First-principles data

## single interstitial K atom in a-Hf₄₁Si₁₁N₄₈, relaxed from the largest voids, site-averaged
DFT (r2SCAN) results
remark: a learned potential made the glass
Bader charge of K at the saddle point of the lowest-barrier hop: 0.69 e
K Bader volume in the transition state for the lowest-barrier migration hop: 16.4 Å3
magnetic moment of K at the easiest hop's saddle: 0 μB
K nearest-neighbor distance in the transition state of the easiest hop: 2.55 Å